First-principles data

crystal & space group & case & method & remark & result & experiment \\
\hline
Si, doped with 10^16 cm⁻³ Al and 10^18.1 cm⁻³ Sb, grown at 400 °C with 10^−3.5 bar of hydrogen & - & - & VASP (PBEsol with hybrid band edges) & - & log10 of the holes per cm³ 3.112; acceptor level 0.0327 eV; log10 of the solubility per cm³ 14.07; supersaturation 0.382 eV & - \\
cubic Ca$_2$NiPt & Pm$\bar{3}$m, no. 221 & - & DFT-r2SCAN & - & net magnetic moment 0.07 μB/atom & - \\
trigonal CdSb$_2$O$_6$ & P$\bar{3}$1m, no. 162 & - & r2SCAN+rVV10 & - & density 6.57 g/cm³; energy above competing phases 6 meV/atom; cohesive energy 4.27 eV/atom & - \\
orthorhombic CsTcO$_4$ (caesium pertechnetate) & Pnma, no. 62 & - & DFT-r2SCAN & - & formation energy -1.87 eV/atom & - \\
P in Si(001) at +0.5% strain under Al at Δμ = −0.2 eV & - & - & our DFT code (r2SCAN) & - & surface energy 1.31 J/m²; clearing potential -0.465 eV; distance to a phase boundary 0.27 eV; segregation energy -0.542 eV & - \\
CaI2 & P-3m1 & (0001) surface & rev-vdW-DF2 & - & ionization energy 6.77 eV & - \\
Tl3PS4 & I-43m & - & DFT-HSE06 & - & calculated least direct gap 2.47 eV & Tl3PS4 (Pnma): band gap = 2.0 eV (from S K emission and absorption edges, error 0.2 eV, X-ray emission and absorption) \\
CeCo2GeSi & I4mm, tetragonal & - & DFT-r2SCAN & - & density 7.51 g/cm³; energy above competing phases 1 meV/atom; cohesive energy 5.01 eV/atom; states at Fermi level 0.87 per eV per atom & - \\
LaRh3Si2 & Imma & (010) surface & r2SCAN+rVV10 & - & surface energy 2.17 J/m2 & - \\
CsPt & R-3m & - & optB86b-vdW & - & net magnetic moment 0.00 μB/atom & - \\
tetragonal Mn$_{18}$Al$_{24}$Pb$_5$ & P4/mmm, no. 123 & - & DFT-r2SCAN & the magnetic order is undecided & net magnetic moment 0.00 μB/atom & - \\
tetragonal ThRhBC & P4/nmm, no. 129 & (210) surface & DFT-r2SCAN & - & work function 3.04 eV & - \\
hexagonal Os$_4$B$_5$ & P6$_3$/mmc, no. 194 & compare: mixture & PBEsol against the same mixture & - & energy in PBEsol above the mixture of its competing phases -6 meV per atom & - \\
4H-SiC grown at T = 1870 °C with anion share 1 and doped with Al to 10^19.25 cm^-3 & - & - & our DFT code (r2SCAN) & in holes, at the solubility limit & log10 of the doping limit per cm³ 20.34 & - \\
Hf2N2S & P63/mmc & - & DFT-r2SCAN & - & density 9.75 g/cm³; energy above competing phases -143 meV/atom; cohesive energy 7.05 eV/atom & - \\
CeOs2 & Fd-3m & (311) surface & DFT-PBE & - & surface energy 1.99 J/m2 & - \\